PbCoFe2 [F-43m, no. 216] by r²SCAN => electronic density of states near the Fermi level (within about 0.2 eV) 0.833 states/eV per atom, average Fermi velocity 3.089 10⁵ m/s, spin polarisation in the vicinity of the Fermi level -60.84 %, highest spin magnetic moment among all atomic sites 2.994 Bohr magnetons
RuNb2 [P4/mmm, no. 123] by GGA-PBEsol => electronic density of states near the Fermi level (within about 0.2 eV) 0.899 states/eV per atom
MoZr5Si4 [P4/m, no. 83] by r²SCAN+SOC => electronic density of states near the Fermi level (within about 0.2 eV) 0.452 states/eV per atom
ZrScN [P-6m2, no. 187], -0.75% biaxial strain in the (11-20) plane by r²SCAN+SOC => electronic density of states near the Fermi level (within about 0.2 eV) 0.331 states/eV per atom, ΔE vs. the undeformed cell 1.561 meV/atom, average in-plane stress (σxx + σyy)/2 (tensile > 0) -2.116 GPa
Ni2FeMn3 [P4/mmm, no. 123], -3% biaxial strain in the (110) plane by r²SCAN => electronic density of states near the Fermi level (within about 0.2 eV) 0.498 states/eV per atom, spin polarisation in the vicinity of the Fermi level -52.00 %, highest spin magnetic moment among all atomic sites 3.669 Bohr magnetons, ΔE vs. the undeformed cell 62.74 meV/atom, average in-plane stress (σxx + σyy)/2 (tensile > 0) -17.38 GPa
IrB2 [Pmmn] by WC => electronic density of states near the Fermi level (within about 0.2 eV) 0.272 states/eV per atom
InZn3 [R-3m, no. 166] by GGA-PBEsol => electronic density of states near the Fermi level (within about 0.2 eV) 0.302 states/eV per atom, average Fermi velocity 12.45 10⁵ m/s, Drude ħω_p (rms average over x, y and z) 10.11 eV, intraband plasma frequency ωp (E ∥ ab) 10.74 eV, Drude plasma frequency for light polarized along c 8.701 eV, (ρλ)_avg over directions 7.403 10⁻¹⁶ Ω m²
BiAuPt6 [Fm-3m, no. 225] by WC => electronic density of states near the Fermi level (within about 0.2 eV) 0.876 states/eV per atom
AlW5 [P4/mmm, no. 123], on the lattice of Cr5Al by GGA-PBEsol => electronic density of states near the Fermi level (within about 0.2 eV) 0.606 states/eV per atom
NbSiP [P4/nmm, no. 129], +1.5% shear strain between [001] and [110] by HSE => electronic density of states near the Fermi level (within about 0.2 eV) 0.166 states/eV per atom, ΔE vs. the undeformed cell 0.306 meV/atom, τ 0.471 GPa
SnTaZrSe6 [P3m1, no. 156] by rVV10 => electronic density of states near the Fermi level (within about 0.2 eV) 0.323 states/eV per atom, polycrystalline shear modulus in the Voigt-Reuss-Hill approximation 21.43 GPa, E_VRH 53.93 GPa, C11 107.0 GPa, C12 27.61 GPa, C13 13.88 GPa
Ga2Al2PBi3 [R3m, no. 160], on the lattice of Ga2Al2PSb3 by LDA => electronic density of states near the Fermi level (within about 0.2 eV) 0.075 states/eV per atom
Pb4SiGe3 [P3m1, no. 156] by optB88-vdW => electronic density of states near the Fermi level (within about 0.2 eV) 0.219 states/eV per atom
Y2Si3 [Imm2, no. 44] by HSE => electronic density of states near the Fermi level (within about 0.2 eV) 0.259 states/eV per atom, polycrystalline shear modulus in the Voigt-Reuss-Hill approximation 45.32 GPa, E_VRH 115.0 GPa, Poisson's ratio from the Hill-averaged bulk and shear moduli 0.269, vL (polycrystal) 5.919 km s⁻¹, shear sound speed (polycrystalline) 3.328 km s⁻¹
GeTe2 (germanium ditelluride) [I4/mmm, no. 139], on the lattice of SnTe2 by SCAN+rVV10 => electronic density of states near the Fermi level (within about 0.2 eV) 0.439 states/eV per atom
InRu2Ta [Fm-3m, no. 225] by SOGGA11 => electronic density of states near the Fermi level (within about 0.2 eV) 0.159 states/eV per atom, average Fermi velocity 2.660 10⁵ m/s
Nb4N5 [I4/m, no. 87], +1.6% biaxial strain in the (001) plane by HSE => electronic density of states near the Fermi level (within about 0.2 eV) 0.175 states/eV per atom, ΔE vs. the undeformed cell 10.43 meV/atom, average in-plane stress (σxx + σyy)/2 (tensile > 0) 9.006 GPa
PdFe4Zr [F-43m, no. 216] by rev-vdW-DF2 => electronic density of states near the Fermi level (within about 0.2 eV) 1.015 states/eV per atom, spin polarisation in the vicinity of the Fermi level -24.13 %, highest spin magnetic moment among all atomic sites 1.968 Bohr magnetons
Cu2PS4 [I-42m] by r²SCAN => electronic density of states near the Fermi level (within about 0.2 eV) 0.940 states/eV per atom
Ir2SrO6 [P-31m, no. 162], +1.8% shear strain between [11-20] and [1-100] by GGA-PBEsol => electronic density of states near the Fermi level (within about 0.2 eV) 0.902 states/eV per atom, spin polarisation in the vicinity of the Fermi level 0.76 %, highest spin magnetic moment among all atomic sites 0.067 Bohr magnetons, ΔE vs. the undeformed cell 0.492 meV/atom, τ 0.640 GPa
Ir6HfZr [P4/mmm, no. 123] by LDA => electronic density of states near the Fermi level (within about 0.2 eV) 0.738 states/eV per atom
InPd5 [P-6m2, no. 187], on the lattice of Ag5In by r²SCAN => electronic density of states near the Fermi level (within about 0.2 eV) 1.614 states/eV per atom, Drude ħω_p (rms average over x, y and z) 4.164 eV, intraband plasma frequency ωp (E ∥ ab) 4.476 eV, Drude plasma frequency for light polarized along c 3.458 eV, (ρλ)_avg over directions 10.27 10⁻¹⁶ Ω m², ρλ perpendicular to the c-axis 8.493 10⁻¹⁶ Ω m²
NiAu2Zn [P4/mmm] by GGA-PBEsol => electronic density of states near the Fermi level (within about 0.2 eV) 0.281 states/eV per atom, average Fermi velocity 5.245 10⁵ m/s, polycrystalline shear modulus in the Voigt-Reuss-Hill approximation 51.97 GPa, E_VRH 141.7 GPa, C11 231.4 GPa, C12 136.9 GPa
Fe2Ir2CaSrSi4 [C222, no. 21] by r²SCAN => electronic density of states near the Fermi level (within about 0.2 eV) 0.591 states/eV per atom